Simulation summary

At the PBEsol + Boltzmann transport with a constant mean free path level, B2 LuIr (structure optimized with r2SCAN) (remark: the same calculation in r2SCAN missed its lab check; the mean Hall coefficient's sign depends on the scattering that is assumed) shows an ordinary weak-field Hall coefficient at 295 K (negative if electron-like) of -0.501 ×10⁻¹⁰ m³/C.

At the harmonic transition-state theory on optB88-vdW//rev-vdW-DF2 level, the reaction Ti(N(CH3)2)2Cp(NH)* → Ti(N(CH3)2)2(Cp)* + NH* on N/Ti-terminated TiN(100) (remark: the same calculation in rev-vdW-DF2 missed its lab check on barriers; only an estimate, as no saddle converged) shows a log10 of the forward rate constant in s⁻¹ (200 °C) of -6.6, a log10 of the forward rate constant in s⁻¹ (300 °C) of -3.3, a log10 of the forward rate constant in s⁻¹ (400 °C) of -1.0 and a log10 of the backward rate constant in s⁻¹ (300 °C, per site at unit coverages) of 3.3.

At the detailed balance with unit sticking on optB88-vdW//rev-vdW-DF2 level, Ru(0001) with adsorbed SiH(CH3)3 (remark: the same calculation in rev-vdW-DF2 missed its lab check on binding energies) shows a log10 of the desorption rate constant in s⁻¹ (200 °C) of 10.3, a log10 of the desorption rate constant in s⁻¹ (300 °C) of 11.1 and a log10 of the desorption rate constant in s⁻¹ (400 °C) of 11.6.

According to harmonic transition-state theory on RPBE//rev-vdW-DF2, *AlHI2 → *AlI2 + *H on the Al/Co-terminated CoAl(110) facet (remark: a bond is so stretched that an adsorbate may be little more than its pieces; only an estimate, as no saddle converged) has a log10 of the backward rate constant in s⁻¹ (300 °C, per site at unit coverages) of 5.9.

At the ωB97M-V//PBE0-D3(BJ) level, the gas-phase reaction Mo2F10 → 2 MoF5 (remark: not checked against measurements; a ground state's spin is unsure) shows a dissociation enthalpy at 298 K of 119.3 kJ/mol.

At the ωB97M-V//r²SCAN+rVV10 level, the reaction O-ZnEt* + H2O → O-Zn(OH)* + C2H6 (co-reactant's ligand exchange; following O-H* + ZnEt2 → O-ZnEt* + C2H6; the grafted Zn is bonded to one O and one OH of the surface) on hydroxylated wurtzite ZnO(0001) with 5.6×10¹⁴ cm⁻² bridging OH groups (surface supercell of 1.08 nm²) (remark: not checked against measurements; the polar slab has an unscreened field) shows an adsorption energy before reaction (negative if bound) of -1.13 eV, a reaction energy (from the separated reactants to the separated products) of -0.95 eV, a reaction energy (from the separated reactants to the adsorbed products, before desorption) of -1.32 eV and a desorption energy of the gaseous product of 0.37 eV.

According to r²SCAN with HSE06 band edges, B on O's site in α-quartz GeO2 (space group P3121) (in the growth that favours it most, with chemical potentials relative to the elements of -2.39 eV for B and -2.64 eV for O) (remark: an unsure finite-size correction; not checked against measurements) has a formation energy with Fermi level at valence band top (charge +3) of -5.05 eV.

At the LAK on r²SCAN geometries level, 3C-SiC (F-43m) with Te on 6.25% of the Si sites (3.0×10²¹ cm⁻³) (periodic array of neutral dopants, at the undoped r2SCAN lattice, no spin-orbit coupling) (remark: the same calculation in HSE06 missed its lab check; the Fermi level is uncertain) shows a Fermi level above the valence band edge of 3.161 eV.

At the PBEsol ΔSCF on r²SCAN+rVV10 geometries level, an N atom (in C3H3N2; bonded to H and 2 C) of reacted imidazole (split into C3H3N2 (on Mo) and H (on Mo)) on Mo(110) slab with a p(2×1) array of O adatoms in threefold-coordinated hollows (½ monolayer) (surface coverage 0.89 nm⁻²) (remark: its lab check passed, but had no case like this; other products may be lower) shows a core-level N 1s binding energy (from the Fermi level, calibrated to one measured line) of 400.19 eV.

At the r2SCAN level, a Ga atom (bonded to 4 O; 3.94 Å from the defect) at interstitial H (charge -1; as H on metal; nearest metals Ga at 1.8 Å, In at 2.0 Å, Zn at 2.5 Å, In at 3.1 Å and Ga at 3.2 Å) in amorphous In-Ga-Zn-O (In:Ga:Zn = 2:1:1) (remark: such values missed their lab check; a learned potential made the glass; usually not the lowest form at this charge) shows a quadrupole coupling C_Q of ⁷¹Ga of -15.6 MHz and a field-gradient asymmetry η of 0.79.

According to transition-state theory on rev-vdW-DF2//r²SCAN+rVV10, the reaction [S]* + Mo(CO)6 → [S]Mo(CO)5* + CO at a full inhibitor layer of benzenethiol (bound by PhSH → C6H5* + S* + ½ H2; 2.0 per nm²) on bare W(110) (1.48 nm² cell, gas at 10 Pa) (remark: not checked against measurements; with estimated vibrations) has a Arrhenius activation energy of desorption of the gaseous product (250 °C) of 1.68 eV and a log10 of the rate constant of desorption of the gaseous product in s⁻¹ (250 °C) of 1.8.

At the rev-vdW-DF2 level, CuO (space group P42/mmc) (remark: not checked against measurements; open d shells are described poorly without a U) shows an energy of formation of -0.68 eV per atom. In the lab, CuO (monoclinic, C2/c) shows a formation enthalpy of -157.3 kJ/mol.

According to B2GP-PLYP-D3(BJ)//ωB97X-D3(BJ), the gas-phase ion-pair formation e⁻ + GeF4(OH2) → GeF4⁻ + H2O⁺ + e⁻ (remark: not checked against measurements) has a thermochemical threshold energy at 0 K of 11.37 eV.

According to r²SCAN+rVV10//rev-vdW-DF2, Al(Me-amd)(CH3)2 adsorbed on Cu(111) (Me-amd: N,N'-dimethylacetamidinate) (remark: the same calculation in rev-vdW-DF2 missed its lab check on binding energies) has a harmonic free energy of adsorption at 10 Pa (200 °C) of 0.23 eV, a harmonic free energy of adsorption at 10 Pa (300 °C) of 0.56 eV and a harmonic free energy of adsorption at 10 Pa (400 °C) of 0.89 eV.

At the HSE06 level, Mn on Ga's site in alpha-Ga2O3 (space group R-3c) (remark: this method missed its lab check on levels) shows an emission width at 300 K (hole capture at charge 0) of 0.72 eV.

According to PBE0-D3(BJ)/SMD//B3LYP-D4, the aqueous cleavage of the Si-O bond of Si(OH)F2-OH by OH⁻ (microsolvated by 3 extra waters, 1 mol/L etchant, associative route) (remark: this method missed its lab check) has a Gibbs energy of the reactant complex relative to the separated reactants (25 °C) of -38.0 kJ/mol, a Gibbs energy of the first transition state relative to the separated reactants (Si-O forms and H transfer, 25 °C) of 19.5 kJ/mol, a Gibbs energy of the intermediate relative to the separated reactants (adduct, 25 °C) of -48.3 kJ/mol, a Gibbs energy of the second transition state relative to the separated reactants (Si-O breaks and 2 H transfers, 25 °C) of 17.5 kJ/mol and a Gibbs energy of the product complex relative to the separated reactants (25 °C) of -48.4 kJ/mol.

According to r2SCAN, an O atom (bonded to 1 In and 3 Zn; 3.17 Å from the defect) at interstitial H (charge +1; as a hydroxyl; nearest metals Zn at 2.5 Å, In at 2.5 Å, In at 2.7 Å, In at 2.7 Å and In at 2.8 Å) in amorphous In-Zn mixed oxide with a molar In-to-Zn ratio of 1:2 (remark: not checked against measurements; a learned potential made the glass; without the cell's charged background, about 0.2 eV higher per unit of positive charge; with the core hole its sign may differ) has an initial-state O 1s binding-energy shift (relative to its element's mean in the defect-free film) of -0.08 eV and an initial-state O 1s binding-energy shift (relative to the same atom without the defect) of 0.18 eV.

According to r²SCAN on r²SCAN+rVV10 geometries, a C atom (in C2H4; bonded to 2 H and C, and to N of the surface) of reacted C2H4 (inserted into a surface Si-N bond) on amorphous Si3N4 (NH2: 4.3 nm⁻², NH: 4.3 nm⁻²) (surface coverage 0.86 nm⁻²) (remark: one small patch, and a learned potential made the glass; the surface is metastable, as it has a lower form; other products may be lower) has a Bader charge of C (ground state) of 0.33 e, a Bader charge of C (with the core hole, counting its charge) of -0.79 e and an adsorbate's gain of Bader electrons with the core hole (which overstates the charge transfer) of 0.73.

At the PBEsol ΔSCF on r²SCAN+rVV10 geometries level, an Al atom (bonded to 2 C and Cl, and to N of the surface) of intact adsorbed AlMe2Cl on Si(100)-(2×1), with one NH2 and one H on each dimer, and every NH2 on the same side of the row (coverage 0.85 per nm²) (remark: not checked against measurements) shows a core-level Al 2p3/2 binding-energy shift (relative to Al bonded to 2 C and Cl in gaseous AlMe2Cl) of -3.15 eV.

According to r2SCAN, Ga on Si's site in MnP-type NiSi (space group Pnma) (remark: not checked against measurements) has a lowest principal value of the elastic dipole (positive if it expands the crystal) of 1.8 eV, a middle principal value of the elastic dipole (positive if it expands the crystal) of 2.2 eV and a highest principal value of the elastic dipole (positive if it expands the crystal) of 3.4 eV.

At the a mean-field microkinetic model on optB88-vdW//rev-vdW-DF2 (worse than guessing on published processes) level, thermal ABC-type ALD of IrAl (A = IrF6, B = Al(CH3)2Cl, C = H2) on Al/Ir-terminated IrAl(110) (doses: 10 Pa for 2 s then 100 Pa for 10 s then 100 Pa for 10 s, with 5 s purges) (remark: this model missed its lab check; saturation is unsure, as dense layers rebuild the surface; self-limited growth, off the film's composition, with solid AlF3 favoured) shows a net Al growth per cycle (300 °C) of 0.00 atoms/nm² and a net Ir growth per cycle (300 °C) of 0.49 atoms/nm².

At the PBEsol on r²SCAN+rVV10 geometries level, Mg substituting for Al at the 180° domain wall on (10-10) in wurtzite AlN (motion of a zigzag IDB* constrained to be planar, biaxial basal strain Δa/a = +4%, one defect (q = -1) in each 94 Å² of wall) (remark: not checked against measurements) shows a barrier for the same area of wall without the defect of 1.765 eV.

At the r²SCAN+rVV10 level, the etch step (*O)Si(CH3)3 + H2O(g) → (*O)Si(CH3)2(OH) + CH4(g) (H2O replacing CH3) on trimethylsilyl-passivated SiO2 (101) surface (α-cristobalite model) with 2.4 ≡Si-O-SiMe3 and 2.4 OH per nm² (cell area 1.63 nm²) (remark: this method missed its lab check on barriers) shows an activation barrier (from the adsorbed state) of 2.33 eV, a transition-state energy (relative to the separated reactants) of 1.52 eV and a reverse barrier (from the adsorbed products) of 3.10 eV.

According to r2SCAN, F on C's site next to P on Si's site in 4H-SiC (space group P63mc) (4H polytype, charge +2, on the C site with 4 Si at 1.89 Å and the Si site with 4 C at 1.89 to 1.90 Å) (remark: such values missed their lab check) has an initial-state Si 2p binding-energy shift from the perfect crystal (one atom 4.2 Å from the defect's centre) of 0.69 eV.

At the r²SCAN+rVV10 level, a top Zr atom (originally bonded to 6 F) carrying 1 NMe2 (the surface has 1 F fewer) on beta-ZrF4 (-111) (cell area 1.80 nm²) shows a Bader charge of the Zr atom of 2.73 e, a total Bader charge of the ligands of -0.38 e, an outward displacement of the Zr atom of 0.00 Å, a length of the Zr atom's shortest bond to the surface of 2.04 Å and a number of the Zr atom's remaining bonds to the surface of 5.

At the ωB97X-D3(BJ) level, the transition state of the gas-phase ligand exchange TiI4 + Zn(C2H5)2 → Ti(C2H5)I3 + Zn(C2H5)I (singlet path) shows a magnitude of the imaginary frequency of 59 cm-1 and a total Hirshfeld charge on the first reactant's atoms of 0.14 e.

According to transition-state theory on ωB97M(2)//PBE0-D3(BJ), the gas-phase reaction SiH3Me → SiHMe + H2 (remark: not checked against measurements) has a log10 of the high-pressure rate constant in s⁻¹ (200 °C) of -15.1, a log10 of the high-pressure rate constant in s⁻¹ (300 °C) of -10.0 and a log10 of the high-pressure rate constant in s⁻¹ (400 °C) of -6.4.

According to LDA on r²SCAN+rVV10 geometries, a tetragonal P4mm BaTiO3(001) slab between two Ir-terminated IrAl(001) contacts held at the same potential (thickness 17 cation planes, terminated by BaO, IrAl in the CsCl structure strained to match the ferroelectric, abrupt junctions, single-domain state) (remark: not checked against measurements; the electrode is strained by up to 6.2%; carriers spilled into the film in r2SCAN+rVV10, so barriers and fields reflect a pinned band edge, not the interface) has an out-of-plane electric field in the film (negative if it opposes the polarization) of 2.3 MV/cm.

At the PBE0-D3(BJ) level, gaseous Hf(allyl)(NMe2)3 shows a dipole moment of 0.37 D, a HOMO energy of -5.53 eV, a calculated HOMO-LUMO gap of 4.98 eV, a zero-point energy of 821.9 kJ/mol, a standard entropy at 298 K of 609 J/(mol K) and a harmonic wavenumber of the strongest infrared band of 2958 cm-1.

According to PBEsol (partly with r²SCAN force constants) + T-matrix and Boltzmann transport, P(N) in aluminum nitride (uncharged defects, mean over crystal directions) (remark: the same calculation in r2SCAN missed its lab check) has a lattice thermal conductivity at 300 K (1e17 defects/cm³) of 312 W/(m K), a lattice thermal conductivity at 300 K (1e18 defects/cm³) of 307 W/(m K), a lattice thermal conductivity at 300 K (1e19 defects/cm³) of 270 W/(m K), a lattice thermal conductivity at 300 K (1e20 defects/cm³) of 163 W/(m K) and a lattice thermal conductivity at 300 K (1e21 defects/cm³) of 66.4 W/(m K).

According to r²SCAN on r²SCAN+rVV10 geometries, the reaction Si-H + H2O → Si-OH + H2 of one molecule with one Si-H bond in hydrogenated amorphous silicon carbonitride (SiCN:H) with 39% H (modelled as Si36N22C28H54) (at one 1.48 Å bond picked for a low product, with the attacked Si bonded to 2 H, 1 N and 1 C, and the leaving H to 1 Si) (remark: barely checked against measurements; the glass is a bond-switching model; probably about 0.2 eV too low, to judge by coupled cluster on molecules) has a transition-state energy (relative to the free gas and the empty glass) of 1.42 eV and an activation barrier (from the molecule's lowest state beside the bond) of 1.67 eV.

At the B2GP-PLYP-D3(BJ)//ωB97X-D3(BJ) level, the gas-phase dissociative electron attachment e⁻ + Ir(thd) → Ir + thd⁻ (thd: 2,2,6,6-tetramethyl-3,5-heptanedionato) (remark: not checked against measurements; includes a large, rough spin-orbit shift) shows a thermochemical threshold energy at 0 K of 0.61 eV.